| Formula | System | Theory | Remark | Harmonic wavenumber (intensity-weighted mean) [cm-1] |
|---|---|---|---|---|
| H-passivated Si(100)-2×1 surface made up of H–Si–Si–H dimers | band of the Hf-N stretch of N bonded to two C and Hf (mixed with the rock of CH3 bonded to C; skeletal bend at N bonded to two C and Hf; 3 modes per cell) at the reacting site after the step Si-H* + Hf(NEtMe)4 → Si-Hf(NEtMe)3* + HNEtMe, 1.2 nm² surface cell | PBEsol | the product may have lower forms | 565 |